With r²SCAN+rVV10, we obtain for tetragonal Rb2TcBrCl5 in I4mm a Cl 3p electron count per atom (filled states) of 5.5 and an occupied Cl 3p band center relative to the valence band maximum of -2.07 eV.
With r²SCAN+rVV10, we obtain for tetragonal Sr2Ca2Sb2S in I4/mmm a ΔEf of -1.58 eV atom⁻¹.